DFT results

1. tetragonal Pd3Ti5 (P4/mmm): LDA density of states within about 0.4 eV of the Fermi energy 0.973 states/eV per atom
2. tetragonal Zr5Te4 (I4/m), zirconium-site ruthenium (RuZr) (12-fold site), 1/15 substitution: PBEsol density of states within about 0.4 eV of the Fermi energy 0.637 states/eV per atom
3. orthorhombic WCrB8 (Pmmm): OFR2 density of states within about 0.4 eV of the Fermi energy 0.130 states/eV per atom
4. tetragonal Al3PtFe2 (P4/mmm): r2SCAN density of states within about 0.4 eV of the Fermi energy 0.708 states/eV per atom, spin polarization ratio near the Fermi energy -19.94 %, largest local spin magnetic moment μ_spin 0.149 μB
5. tetragonal ZnZr2Y (P4mm): LDA density of states within about 0.4 eV of the Fermi energy 1.114 states/eV per atom
6. tetragonal Ir8ReMn (P4/m): HSE06 density of states within about 0.4 eV of the Fermi energy 0.568 states/eV per atom, spin polarization ratio near the Fermi energy 2.42 %, max. Γ phonon freq. (computed cell) 238.3 1/cm, largest local spin magnetic moment μ_spin 4.151 μB
7. RuSn2 (I4/mcm), Bi substituting for Ru, 12.5% Bi: rMS-RPBEl density of states within about 0.4 eV of the Fermi energy 0.517 states/eV per atom
8. tetragonal AuPd2Cr (P4/mmm), gold-site platinum (PtAu), 1/8 substitution: PBEsol density of states within about 0.4 eV of the Fermi energy 0.947 states/eV per atom, spin polarization ratio near the Fermi energy 71.05 %, cell spin magnetic moment 25.24 μB, largest local spin magnetic moment μ_spin 3.128 μB
9. cubic ZnCuNiTi (F-43m), copper-site cadmium (CdCu), 1/8 substitution: MVS density of states within about 0.4 eV of the Fermi energy 0.684 states/eV per atom
10. Ba2SnBiO6 (Fm-3m): r2SCAN density of states within about 0.4 eV of the Fermi energy 0.102 states/eV per atom
11. hexagonal Co7Rh (P-6m2): r²SCAN-L density of states within about 0.4 eV of the Fermi energy 0.928 states/eV per atom, spin polarization ratio near the Fermi energy -53.27 %, largest local spin magnetic moment μ_spin 1.730 μB
12. rhombohedral AlGa2Pd4Ca (R-3m): r2SCAN (remark: doubtful) density of states within about 0.4 eV of the Fermi energy 0.336 states/eV per atom
13. TiMo2NbS8 (Imm2): r²SCAN+D3(BJ) density of states within about 0.4 eV of the Fermi energy 0.192 states/eV per atom, spin polarization ratio near the Fermi energy 29.87 %, largest local spin magnetic moment μ_spin 0.409 μB
14. hexagonal RuSrGe3 (P63/mmc), neutral germanium vacancy (VGe), 30-atom simulation cell: v2-sregTM (remark: doubtful: the average over energy may be far from the value at the Fermi level itself, and can even change the other way) density of states within about 0.4 eV of the Fermi energy 0.382 states/eV per atom
15. monoclinic Re2Mo2S7Se (Pm), neutral sulfur vacancy (VS) (site 1 of 7), 24-atom simulation cell: rVV10 density of states within about 0.4 eV of the Fermi energy 0.404 states/eV per atom
16. tetragonal Cu2PuSi2 (I4/mmm), copper-site silver (AgCu), 1/10 substitution: PBEsol (remark: not the ground state) density of states within about 0.4 eV of the Fermi energy 1.407 states/eV per atom, spin polarization ratio near the Fermi energy 80.54 %, cell spin magnetic moment 25.48 μB, largest local spin magnetic moment μ_spin 4.748 μB
17. Ba2IrCu (R3m), neutral Ir vacancy, 28-atom cell: LDA density of states within about 0.4 eV of the Fermi energy 0.739 states/eV per atom
18. tetragonal Nb5Ba2O9 (P4/mmm), niobium-site tantalum (TaNb) (5-fold site), 1/10 substitution: r2SCAN density of states within about 0.4 eV of the Fermi energy 0.176 states/eV per atom
19. rhombohedral WVNb2C3 (R3m): HSE06 density of states within about 0.4 eV of the Fermi energy 0.272 states/eV per atom
20. triclinic Al2GaN2As (P1): optB88-vdW density of states within about 0.4 eV of the Fermi energy 0.065 states/eV per atom
21. monoclinic Ni3Y (C2/m), yttrium-site lutetium (LuY) (16-fold site), 1/9 substitution: r2SCAN density of states within about 0.4 eV of the Fermi energy 0.804 states/eV per atom, spin polarization ratio near the Fermi energy -32.69 %, largest local spin magnetic moment μ_spin 0.372 μB
22. orthorhombic Pt5Mg2Sb (Pbam), neutral helium interstitial (He_{i}), 32-atom simulation cell: PBEsol density of states within about 0.4 eV of the Fermi energy 0.348 states/eV per atom
23. Nb2Cr3C2 (C2/m): PBEsol density of states within about 0.4 eV of the Fermi energy 0.650 states/eV per atom, Hill-averaged shear modulus GH 140.4 GPa, Hill-averaged Young's modulus 363.3 GPa, max. Γ phonon freq. (computed cell) 568.2 1/cm, Hill-averaged Poisson ratio 0.294, longitudinal sound speed in the polycrystalline material 7.729 km/s
24. Y4CNSe2 (P2/m): PBEsol density of states within about 0.4 eV of the Fermi energy 0.243 states/eV per atom